Mo2VO6(001) surface (P42/mnm, #136), 4.2 Å film by BEEF-vdW -> ionization energy 5.23 eV
Pb3SnSe4 (I4/mmm), (100) surface, 15.2 Å film by BEEF-vdW -> ionization energy 4.36 eV
Ge2Si2C (Cm), (010) surface, 3.6 Å film by DFT-PBEsol -> ionization energy 4.86 eV
BaSe2S(100) surface (P-421m, #113), 14.1 Å film by DFT-r2SCAN -> ionization energy 5.20 eV